Calculated properties

According to PBEsol, Al substituting for Sn in La5Ir2Sn [Fmmm] (1 in 4) has a substitution energy E$_{sub}$ of 1.4 eV.
According to r2SCAN+rVV10, a Cl-on-S substitution (Cl_S) in Ge₆SSeTe₄ [P3m1] (1 in 4) (remark: doubtful) has a substitution energy E$_{sub}$ of 0.2 eV.
According to LDA, Sc substituting for W in CaWO4 [I41/a] (1 in 8) (remark: doubtful: it includes the strain energy of another functional's geometry) has a substitution energy E$_{sub}$ of 5.2 eV.
At the vdW-DF-C09 level, a substitutional carbon impurity at the silicon site in 1T-SiTe$_{2}$ (sublattice concentration 1/9) (remark: doubtful: it includes the strain energy of another functional's geometry) shows a substitution energy E$_{sub}$ of 3.8 eV.
At the OFR2 level, a substitutional zirconium impurity at the tungsten site in rhombohedral HfNb$_{3}$WC$_{5}$ [R3m] (sublattice concentration 1/4) (remark: doubtful: it includes the strain energy of another functional's geometry) shows a substitution energy E$_{sub}$ of -2.8 eV.
At the PBEsol level, a substitutional bismuth impurity at the antimony site in tetragonal SrCu$_{2}$AsSb [P4/nmm] (sublattice concentration 1/8) shows a substitution energy E$_{sub}$ of 0.6 eV.
At the PBEsol level, a substitutional lead impurity at the aluminum site (site 2 of 3) in monoclinic In$_{2}$Ga$_{3}$Al$_{3}$P$_{8}$ [Pm] (sublattice concentration 1/6) shows a substitution energy E$_{sub}$ of 2.4 eV.
At the r2SCAN+SOC level, Ag substituting for Zn (next to 4 Ca and 4 La) in CaLa2Zn3 [P4/mmm] (1 in 12) (remark: doubtful: it includes the strain energy of another functional's geometry) shows a substitution energy E$_{sub}$ of 0.0 eV.
According to r2SCAN, a substitutional zinc impurity at the palladium site in orthorhombic La$_{5}$PdCu$_{2}$ [Fmmm] (sublattice concentration 1/4) (remark: doubtful: it includes the strain energy of another functional's geometry) has a substitution energy E$_{sub}$ of 1.1 eV.
At the LDA level, a substitutional strontium impurity at the potassium site in monoclinic KReO$_{4}$ [C2/c] (sublattice concentration 1/4) (remark: doubtful: it includes the strain energy of another functional's geometry) shows a substitution energy E$_{sub}$ of -1.8 eV.
At the HSE06+D3(BJ) level, Bi substituting for Ta (next to 4 S and 2 Se) in Ta3MoS6Se2 [Imm2] (1 in 6) shows a substitution energy E$_{sub}$ of 5.5 eV.
According to r2SCAN, a substitutional palladium impurity at the nickel site in monoclinic PtNiCu$_{3}$ [C2] (sublattice concentration 1/7) has a substitution energy E$_{sub}$ of -0.4 eV.
At the r2SCAN+SOC level, a substitutional silver impurity at the palladium site (5-fold site) in orthorhombic LaPd$_{2}$SbP [Cmme] (sublattice concentration 1/12) (remark: doubtful: it includes the strain energy of another functional's geometry) shows a substitution energy E$_{sub}$ of 1.5 eV.
At the r2SCAN level, a substitutional zirconium impurity at the titanium site in rhombohedral Ti$_{3}$Ni$_{4}$ [R$\bar{3}$] (sublattice concentration 1/12) shows a substitution energy E$_{sub}$ of 0.1 eV.
According to optB86b-vdW, a substitutional sulfur impurity at the arsenic site in orthorhombic K$_{2}$SiAs$_{2}$ [Ibam] (sublattice concentration 1/12) (remark: doubtful: it includes the strain energy of another functional's geometry) has a substitution energy E$_{sub}$ of -0.4 eV.
At the LDA level, Ir substituting for Zn in ZnTa2O6 [P42/mnm] (1 in 4) (remark: doubtful: it includes the strain energy of another functional's geometry) shows a substitution energy E$_{sub}$ of 3.6 eV.
According to r2SCAN, a substitutional chromium impurity at the platinum site in triclinic CuPtF$_{6}$ [P$\bar{1}$] (sublattice concentration 1/6) has a substitution energy E$_{sub}$ of -5.9 eV.
According to r2SCAN+rVV10+SOC, a substitutional cadmium impurity at the indium site (site 3 of 3) in tetragonal Ba$_{2}$Mg$_{3}$In$_{4}$Al [P$\bar{4}$m2] (sublattice concentration 1/16) (remark: doubtful: it includes the strain energy of another functional's geometry) has a substitution energy E$_{sub}$ of 0.5 eV.
At the PBEsol level, a substitutional nickel impurity at the iron site (8-fold site) in hexagonal Fe$_{5}$Ge$_{3}$ [P6$_{3}$/mcm] (sublattice concentration 1/20) shows a substitution energy E$_{sub}$ of -0.1 eV.
According to SevenNet-l3i5 (machine-learned potential), a substitutional tin impurity at the niobium site in hexagonal Ba$_{4}$Nb$_{2}$O$_{9}$ [P6$_{3}$/m] (sublattice concentration 1/4) has a substitution energy E$_{sub}$ of 5.5 eV.
According to r2SCAN, a substitutional tin impurity at the zinc site in rhombohedral Ca$_{2}$Mg$_{3}$Zn [R$\bar{3}$m] (sublattice concentration 1/4) has a substitution energy E$_{sub}$ of -1.1 eV.
At the optB86b-vdW level, a substitutional lead impurity at the thallium site in rhombohedral RbTlI$_{2}$ [R3m] (sublattice concentration 1/7) (remark: doubtful: it includes the strain energy of another functional's geometry) shows a substitution energy E$_{sub}$ of 1.7 eV.
At the PBEsol level, a substitutional selenium impurity at the sulfur site (site 3 of 6) in trigonal MgCd$_{2}$Zn$_{3}$S$_{6}$ [P3m1] (sublattice concentration 1/24) shows a substitution energy E$_{sub}$ of 0.4 eV.
According to optB88-vdW, a substitutional cadmium impurity at the gallium site (site 4 of 6) in triclinic Ga$_{2}$PSb [P1] (sublattice concentration 1/12) (remark: doubtful: it includes the strain energy of another functional's geometry) has a substitution energy E$_{sub}$ of 0.9 eV.
At the SCAN+rVV10 level, a substitutional niobium impurity at the tin site (site 1 of 2) in trigonal HfSn$_{2}$PtSe$_{8}$ [P3m1] (sublattice concentration 1/6) (remark: doubtful: it includes the strain energy of another functional's geometry) shows a substitution energy E$_{sub}$ of -1.2 eV.
According to PBEsol, a substitutional hafnium impurity at the titanium site in hexagonal Ti$_{3}$Ni$_{2}$Au$_{3}$ [P$\bar{6}$2m] (sublattice concentration 1/9) has a substitution energy E$_{sub}$ of -0.3 eV.
At the HSE06 level, a substitutional gallium impurity at the germanium site in tetragonal BaInAuGe$_{2}$ [I4mm] (sublattice concentration 1/10) (remark: doubtful: it includes the strain energy of another functional's geometry) shows a substitution energy E$_{sub}$ of -0.2 eV.
According to LDA, a substitutional lanthanum impurity at the niobium site in C15 NbCo$_{2}$ (sublattice concentration 1/8) (remark: doubtful: it includes the strain energy of another functional's geometry) has a substitution energy E$_{sub}$ of 1.4 eV.
According to HSE06, a substitutional cadmium impurity at the nickel site in tetragonal HfNi$_{2}$Si$_{2}$ [I4/mmm] (sublattice concentration 1/10) has a substitution energy E$_{sub}$ of 2.9 eV.
At the r2SCAN level, a substitutional antimony impurity at the selenium site in triclinic Hf$_{2}$TaS$_{4}$Se$_{2}$ [P$\bar{1}$] (sublattice concentration 1/8) (remark: doubtful: it includes the strain energy of another functional's geometry) shows a substitution energy E$_{sub}$ of 2.5 eV.
According to HSE06, a substitutional cadmium impurity at the aluminum site (next to 6 Al, 4 Ni and 4 Ru) in tetragonal RuRhNiAl$_{3}$ [P4mm] (sublattice concentration 1/12) has a substitution energy E$_{sub}$ of 2.6 eV.
According to PBEsol, a substitutional hafnium impurity at the zirconium site (site 1 of 2) in hexagonal Zr$_{4}$C$_{2}$TeSe [P$\bar{6}$m2] (sublattice concentration 1/16) has a substitution energy E$_{sub}$ of 0.2 eV.